the formation of 2 H* from surface-bound H₂ on the (0001) facet of Ru with NH already adsorbed at an areal density of 9.8 nm⁻² (slab area 1.02 × 10⁻¹⁴ cm² per cell) was studied in optB88-vdW//rev-vdW-DF2 (remark: the same calculation in rev-vdW-DF2 missed its lab check on clean surfaces' barriers; the layer rearranges into a higher form than its reference, and a lower one may exist; getting through the layer probably has a higher barrier; it binds differently on the clean surface), where its change in apparent activation energy relative to the clean surface, both measured from the gas phase equals 0.53 eV. the reaction Ir(MeCp)(chd)* → Ir(cyclo[CH2CHCHCHCHCH])(MeCp)* + H* on Ir(211) precovered with 7.7 O per nm² (1.82 nm² cell, chd: 1,3-cyclohexadiene) was studied in optB88-vdW//rev-vdW-DF2 (remark: the same calculation in rev-vdW-DF2 missed its lab check on clean surfaces' barriers; the barrier may be far too high, as the path may not begin at the reactant's lowest pose; it binds differently on the clean surface; the clean surface's value is doubtful), where its change in apparent activation energy relative to the clean surface, both measured from the gas phase equals 2.76 eV. H elimination from adsorbed Rh(hfac)(CO)₂, Rh(hfac)(CO)₂* → Rh(CF₃C(O)CC(CF₃)O)(CO)₂* + H*, on Rh(211) at an Si precoverage of 4.5 nm⁻² (1.78 nm² cell, hfac: hexafluoroacetylacetonate) was studied in RPBE//rev-vdW-DF2 (remark: it binds differently on the clean surface), where its change in apparent activation energy relative to the clean surface, both measured from the gas phase equals 0.35 eV. the reaction Mo(CH2CHCH2)Cp(CO)2* → MoCp(CO)2* + CH2CHCH2* on Mo(321) precovered with 10.8 NH per nm² (1.67 nm² cell) was studied in r2SCAN+rVV10//rev-vdW-DF2 (remark: the same calculation in rev-vdW-DF2 missed its lab check on clean surfaces' barriers; the clean surface was searched harder than the layer; only an estimate, as no saddle converged; it binds differently on the clean surface; the clean surface's value is doubtful), where its change in apparent activation energy relative to the clean surface, both measured from the gas phase equals 6.14 eV.